First-principles data

## TaN (P-62m), ε phase, (01-10)[0001] shear, other stress components relaxed
DFT (r2SCAN) results
d(Ta–N) of the most stretched bond at shear strain γ = 0%: 2.164 Å
d(Ta–N) of the most stretched bond at shear strain γ = 1.4%: 2.179 Å
d(Ta–N) of the most stretched bond at shear strain γ = 3.5%: 2.202 Å
d(Ta–N) of the most stretched bond at shear strain γ = 7%: 2.244 Å
d(Ta–N) of the most stretched bond at shear strain γ = 10.5%: 2.291 Å
d(Ta–N) of the most stretched bond at shear strain γ = 14%: 2.343 Å